First-principles data

an individual Cu ad-atom on Cu(111) whose topmost layer has one in four atoms replaced by W was studied in transition-state theory on PBEsol (remark: not checked against measurements; the added element's arrangement is assumed; the prefactor is assumed, and may be tenfold off), where its rate per path of exchange with a surface atom (25 °C) equals 32000 s⁻¹, its rate per path of exchange with a surface atom (100 °C) equals 1.2e+06 s⁻¹, its rate per path of exchange with a surface atom (250 °C) equals 7.2e+07 s⁻¹ and its rate per path of exchange with a surface atom (400 °C) equals 7e+08 s⁻¹.